Calculated properties

formula, case, theory, remark, migration barrier of the Ge interstitial or interstitialcy (along [-101]) [eV], migration barrier of the Ge interstitial or interstitialcy (along [1-21]) [eV]
Ge diffusion along the Rh(111)/O-terminated α-quartz SiO2(0001) coincidence interface, "domain-matched at 13:4 surface unit cells, 13.9° twist, SiO2 carrying strains of -1.5% and -1.5%", RPBE, "the same calculation in r2SCAN missed its lab check; an idealized interface; metastable, as the host can rebuild around the defect", 1.19, 1.19